Computed values

(11-20) TiTaZnC surface (space group R3m), 7.7-Å-thick slab by GAM → work function 3.26 eV
(110) IrRh2Pt surface (space group P4/mmm), 7.6-Å-thick slab by DFT (PBEsol) → work function 5.49 eV
Ba2SnBi2 (space group Immm), (001) surface, 10.2 Å film by DFT (PBEsol) → work function 1.50 eV
BaPt2GeBi (space group P21/m), (010) surface, 9.3 Å film by DFT (PBEsol) → work function 3.64 eV